DFT results

rev-vdW-DF2 gives the bond-breaking step that turns adsorbed CH3C(CH)NCCHN into adsorbed CH2C(CH)NCCHN plus hydrogen adatom on Co/Si-terminated CoSi2(110) (remark: this method missed its lab check) an activation energy (Ea) relative to the adsorbed reactant state of 0.89 eV.
RPBE//rev-vdW-DF2 gives the reaction RhCl(PF3)2* → Rh(PF3)2* + Cl* on Rh(211) precovered with 7.9 O per nm² (1.78 nm² cell) (remark: the surface itself rearranges; the layer rearranges into a higher form than its reference, and a lower one may exist; it may split as it lands; the barrier may be far too high, as the path may not begin at the reactant's lowest pose; the saddle has no imaginary mode on a rigid slab) an activation energy (Ea) relative to the adsorbed reactant state of 0.76 eV.
optB88-vdW//rev-vdW-DF2 gives H transfer to the surface, Mo((CH3)3CN)2(N(CH3)2)2* → Mo(CH3C(CH2)(CH3)N)((CH3)3CN)(N(CH3)2)2* + H*, on the (110) surface of molybdenum carrying 4.6 preadsorbed CO per nm² (1.75 nm² cell) (remark: the same calculation in rev-vdW-DF2 missed its lab check on clean surfaces' barriers) an activation energy (Ea) relative to the adsorbed reactant state of 0.82 eV and a transition-state energy relative to that on the clean surface, both referenced to the gas phase of -0.36 eV.
optB88-vdW//rev-vdW-DF2 predicts that the reaction Si2H6* → 2 SiH3* on Si-terminated tetragonal WSi2(112) precovered with 12.9 O per nm² (1.24 nm² cell) (remark: the same calculation in rev-vdW-DF2 missed its lab check on clean surfaces' barriers; the surface itself rearranges; may include a further rebuilding of the surface; only an estimate, as no saddle converged) has an activation energy (Ea) relative to the adsorbed reactant state of 3.07 eV, a reverse Ea relative to isolated adsorbed products of 3.14 eV and an ETS relative to the gas-phase reactant of 2.33 eV.
rev-vdW-DF2 predicts that NH3* decomposition to NH2* and H* on the (211) face of iridium carrying 1.6 acetylacetonate groups per square nanometer (1.82 nm² cell, acac: acetylacetonate) (remark: this method missed its lab check on clean surfaces' barriers; the layer rearranges into a lower form than its reference; the layer has a lower arrangement that the search missed; counts from the reactant's rearranged layer; the search may have missed a lower arrangement of the layer) has an activation energy (Ea) relative to the adsorbed reactant state of 1.14 eV.
RPBE//rev-vdW-DF2 predicts that the surface step Ni(CO)4(ads) → Ni(CO)3(ads) + CO(ads) on Ni/Si-terminated NiSi(111) with a preadsorbed CO coverage of 6.9 nm⁻² (1.16 nm² cell) (remark: the surface itself rearranges; the layer rearranges into a higher form than its reference, and a lower one may exist; the reactant is unbound in this method, so this means little) has an activation energy (Ea) relative to the adsorbed reactant state of 1.59 eV.
RPBE//rev-vdW-DF2 gives the reaction Si3H8* → SiH3SiH2* + SiH3* on Ru/Si-terminated CsCl-type RuSi(110) precovered with 6.2 CO per nm² (0.97 nm² cell) (remark: it may split as it lands; the barrier may be too high, as the path starts above the reactants' lowest state; the saddle has no imaginary mode on a rigid slab; the surface itself rearranges; the reactant is unbound in this method, so this means little) an activation energy (Ea) relative to the adsorbed reactant state of 1.38 eV.
optB88-vdW//rev-vdW-DF2 predicts that cyclo[C(CC)CCHCHCH]* -> CCHCHCHCCC* on Al/Ru-terminated RuAl(110) (remark: the same calculation in rev-vdW-DF2 missed its lab check) has an activation energy (Ea) relative to the adsorbed reactant state of 0.93 eV.
r2SCAN+rVV10//rev-vdW-DF2 gives the reaction Hf(NH3)Cp2Cl* → Hf(HCl)(NH2)Cp2* on Hf/N-terminated HfN(100) (remark: the same calculation in rev-vdW-DF2 missed its lab check; only an estimate, as no saddle converged; a reactant or product has no intact minimum) an activation energy (Ea) relative to the adsorbed reactant state of 2.30 eV.
optB88-vdW//rev-vdW-DF2 predicts that the reaction Ti(CH3CH(CH3)O)2* → Ti(CH3CH(CH3)O)* + CH3CH(CH3)O* on Si/Ti-terminated Ti5Si3(0001) (remark: the same calculation in rev-vdW-DF2 missed its lab check; the program warned about an electronic state; the saddle has no imaginary mode on a rigid slab) has an activation energy (Ea) relative to the adsorbed reactant state of 0.69 eV.
r2SCAN+rVV10//rev-vdW-DF2 predicts that adsorbed CH3CH(CH3)OH → adsorbed CH3C(CH3)OH + adsorbed H on Ru(0001) bearing 3.1 Me-amd ligands per nm² (1.59 nm² cell, Me-amd: N,N'-dimethylacetamidinate) (remark: the same calculation in rev-vdW-DF2 missed its lab check on clean surfaces' barriers; the barrier may be too high, as the path starts above the reactants' lowest state) has an activation energy (Ea) relative to the adsorbed reactant state of 1.35 eV and an ETS relative to the gas-phase reactant of 0.89 eV.
RPBE//rev-vdW-DF2 predicts that the decomposition of adsorbed SiCl3N(CH3)2 to adsorbed SiCl2N(CH3)2 and adsorbed Cl on silicon-terminated HfSi(210) (indexed with b < c < a) (remark: the reactant is unbound in this method, so this means little) has an activation energy (Ea) relative to the adsorbed reactant state of 0.24 eV.
optB88-vdW//rev-vdW-DF2 predicts that AlHCl(ads) → AlCl(ads) + H(ads) on Al/Cu-terminated η2-CuAl(001) in the b < c < a axis setting (remark: the same calculation in rev-vdW-DF2 missed its lab check) has an activation energy (Ea) relative to the adsorbed reactant state of 0.78 eV.
RPBE//rev-vdW-DF2 gives the reaction CH3CCH2* → CH3CCH* + H* on Al-terminated Ni2Al3(10-11) an activation energy (Ea) relative to the adsorbed reactant state of 0.57 eV.
rev-vdW-DF2 predicts that HBr dissociation (HBr* → Br* + H*) on Al/Sc-terminated Al3Sc(111) carrying 8.6 preadsorbed Br per square nanometre (1.16 nm² cell) (remark: this method missed its lab check on clean surfaces' barriers; the barrier may be too low, as DFT didn't follow the whole path) has an activation energy (Ea) relative to the adsorbed reactant state of 0.69 eV, a reverse Ea relative to isolated adsorbed products of 1.25 eV and an ETS relative to the gas-phase reactant of 0.48 eV.
optB88-vdW//rev-vdW-DF2 predicts that SiH3(a) → SiH2(a) + H(a) on the Pt(111) facet (remark: the same calculation in rev-vdW-DF2 missed its lab check; the saddle is mainly another motion than the bond's breaking) has an activation energy (Ea) relative to the adsorbed reactant state of 0.02 eV.